Crystal; Case; Theory; Remark; Result
Zr at the Σ5 (001) twist GB in fcc Cu; one solute atom per 0.64 nm²; r2SCAN; not checked against measurements; free-surface segregation energy from a substitutional site in bulk Cu (negative if bound) (solute at its most stable site on either fracture surface) -0.38 eV
Zr segregant at the N-terminated Cu(111)/WC-type TaN(0001) coincidence interface; one solute atom per 0.66 nm², matched at 4:3 surface cells, rotated by 30°, TaN strained by -0.6% and -0.6%; r2SCAN; "not checked against measurements; an idealized interface, with no sites tried inside the TaN; the two sides sheared, so it depends on the coverage; the fracture surfaces are metastable"; free-surface segregation energy from a substitutional site in bulk Cu (negative if bound) (solute on the Cu fracture surface) -0.38 eV